Simulation summary

formula; system; method; remark; result
an isolated pair of neutral Sc and Y atoms; lowest electronic state found, spin-unrestricted; scalar-relativistic r2SCAN; -; "number of spin-up minus spin-down electrons with the atoms 0.6 Å apart 2; number of spin-up minus spin-down electrons with the atoms 0.7 Å apart 0.00; number of spin-up minus spin-down electrons with the atoms 0.8 Å apart 2; number of spin-up minus spin-down electrons with the atoms 0.9 Å apart 2; number of spin-up minus spin-down electrons with the atoms 1 Å apart 4; number of spin-up minus spin-down electrons with the atoms 1.1 Å apart 4"
isolated neutral N–Br diatomic system; lowest state identified, spin-unrestricted SCF; scalar-relativistic CCSD(T); unlike r2SCAN's; number of spin-up minus spin-down electrons with the atoms 0.6 Å apart 0.00
an isolated pair of neutral Se and Cs atoms; lowest electronic state found, spin-unrestricted; scalar-relativistic r2SCAN; -; "number of spin-up minus spin-down electrons with the atoms 1.3 Å apart 1; number of spin-up minus spin-down electrons with the atoms 1.4 Å apart 1; number of spin-up minus spin-down electrons with the atoms 1.5 Å apart 1; number of spin-up minus spin-down electrons with the atoms 1.6 Å apart 1; number of spin-up minus spin-down electrons with the atoms 1.8 Å apart 1; number of spin-up minus spin-down electrons with the atoms 2 Å apart 1"
isolated neutral Be–Mn diatomic system; lowest state identified, spin-unrestricted SCF; scalar-relativistic PBE0; unlike r2SCAN's; number of spin-up minus spin-down electrons with the atoms 0.8 Å apart 3
isolated neutral Cl–Ti diatomic system; lowest state identified, spin-unrestricted SCF; scalar-relativistic Hartree-Fock; unlike r2SCAN's; "number of spin-up minus spin-down electrons with the atoms 0.25 Å apart 3; number of spin-up minus spin-down electrons with the atoms 0.7 Å apart 3; number of spin-up minus spin-down electrons with the atoms 1.8 Å apart 1"
an isolated pair of neutral Mn and Bi atoms; lowest electronic state found, spin-unrestricted; scalar-relativistic r2SCAN; spin-contaminated, so the true ground state's may differ; "number of spin-up minus spin-down electrons with the atoms 1.8 Å apart 4; number of spin-up minus spin-down electrons with the atoms 2 Å apart 4; number of spin-up minus spin-down electrons with the atoms 2.2 Å apart 4; number of spin-up minus spin-down electrons with the atoms 2.4 Å apart 4"
isolated neutral Li–Re diatomic system; lowest state identified, spin-unrestricted SCF; scalar-relativistic ωB97M-V; unlike r2SCAN's; "number of spin-up minus spin-down electrons with the atoms 0.3 Å apart 2; number of spin-up minus spin-down electrons with the atoms 0.35 Å apart 2; number of spin-up minus spin-down electrons with the atoms 0.4 Å apart 2; number of spin-up minus spin-down electrons with the atoms 0.45 Å apart 2; number of spin-up minus spin-down electrons with the atoms 0.7 Å apart 2; number of spin-up minus spin-down electrons with the atoms 0.8 Å apart 2"
isolated neutral Be–Hg diatomic system; lowest state identified, spin-unrestricted SCF; scalar-relativistic ωB97M-V; unlike r2SCAN's; "number of spin-up minus spin-down electrons with the atoms 0.9 Å apart 0.00; number of spin-up minus spin-down electrons with the atoms 1 Å apart 0.00; number of spin-up minus spin-down electrons with the atoms 1.1 Å apart 0.00; number of spin-up minus spin-down electrons with the atoms 1.2 Å apart 0.00; number of spin-up minus spin-down electrons with the atoms 1.3 Å apart 0.00; number of spin-up minus spin-down electrons with the atoms 1.4 Å apart 0.00"
isolated neutral B–K diatomic system; lowest state identified, spin-unrestricted SCF; scalar-relativistic r2SCAN; -; "number of spin-up minus spin-down electrons with the atoms 1.3 Å apart 2; number of spin-up minus spin-down electrons with the atoms 1.4 Å apart 2; number of spin-up minus spin-down electrons with the atoms 1.5 Å apart 2; number of spin-up minus spin-down electrons with the atoms 1.6 Å apart 2; number of spin-up minus spin-down electrons with the atoms 1.8 Å apart 2; number of spin-up minus spin-down electrons with the atoms 2 Å apart 2"
isolated neutral C–Hf diatomic system; lowest state identified, spin-unrestricted SCF; scalar-relativistic r2SCAN; -; "number of spin-up minus spin-down electrons with the atoms 0.2 Å apart 2; number of spin-up minus spin-down electrons with the atoms 0.4 Å apart 2; number of spin-up minus spin-down electrons with the atoms 0.45 Å apart 2; number of spin-up minus spin-down electrons with the atoms 0.5 Å apart 2; number of spin-up minus spin-down electrons with the atoms 0.7 Å apart 2; number of spin-up minus spin-down electrons with the atoms 0.8 Å apart 2"
isolated neutral Cl–Tc diatomic system; lowest state identified, spin-unrestricted SCF; scalar-relativistic r2SCAN; -; "number of spin-up minus spin-down electrons with the atoms 0.6 Å apart 0.00; number of spin-up minus spin-down electrons with the atoms 0.7 Å apart 0.00; number of spin-up minus spin-down electrons with the atoms 0.8 Å apart 2; number of spin-up minus spin-down electrons with the atoms 0.9 Å apart 2; number of spin-up minus spin-down electrons with the atoms 1 Å apart 2; number of spin-up minus spin-down electrons with the atoms 1.1 Å apart 2"
an isolated pair of neutral K and Pd atoms; lowest electronic state found, spin-unrestricted; scalar-relativistic r2SCAN; -; "number of spin-up minus spin-down electrons with the atoms 2 Å apart 1; number of spin-up minus spin-down electrons with the atoms 2.2 Å apart 1"
isolated neutral Ni–Tc diatomic system; lowest state identified, spin-unrestricted SCF; scalar-relativistic r2SCAN; -; "number of spin-up minus spin-down electrons with the atoms 0.3 Å apart 3; number of spin-up minus spin-down electrons with the atoms 0.35 Å apart 3; number of spin-up minus spin-down electrons with the atoms 0.4 Å apart 3; number of spin-up minus spin-down electrons with the atoms 0.45 Å apart 3; number of spin-up minus spin-down electrons with the atoms 0.5 Å apart 3; number of spin-up minus spin-down electrons with the atoms 0.6 Å apart 3"
isolated neutral Be–Mg diatomic system; lowest state identified, spin-unrestricted SCF; scalar-relativistic ωB97M-V; unlike r2SCAN's; number of spin-up minus spin-down electrons with the atoms 2 Å apart 0.00
isolated neutral N–Sr diatomic system; lowest state identified, spin-unrestricted SCF; scalar-relativistic r2SCAN; -; "number of spin-up minus spin-down electrons with the atoms 0.45 Å apart 1; number of spin-up minus spin-down electrons with the atoms 0.5 Å apart 1; number of spin-up minus spin-down electrons with the atoms 0.6 Å apart 1; number of spin-up minus spin-down electrons with the atoms 0.7 Å apart 1; number of spin-up minus spin-down electrons with the atoms 0.8 Å apart 1; number of spin-up minus spin-down electrons with the atoms 0.9 Å apart 1"
isolated neutral He–N diatomic system; lowest state identified, spin-unrestricted SCF; scalar-relativistic r2SCAN; -; "number of spin-up minus spin-down electrons with the atoms 2 Å apart 3; number of spin-up minus spin-down electrons with the atoms 2.2 Å apart 3; number of spin-up minus spin-down electrons with the atoms 2.4 Å apart 3; number of spin-up minus spin-down electrons with the atoms 2.6 Å apart 3"